SOGGA gives tetragonal AgSrGe3 (#107) a volume of 21.1 Å³ per atom.
PBEsol predicts that tetragonal ordered CdS0.6Se0.4 (#119) (uniaxial strain ε = +2% along [001]) has a volume of 26.1 Å³ per atom.
HSEsol predicts that hexagonal Cu2Cd3Zr3 (#189) has a volume of 18.6 Å³ per atom.
MS-B86bl gives cubic GaIr2Mn (#225) a volume of 13.7 Å³ per atom.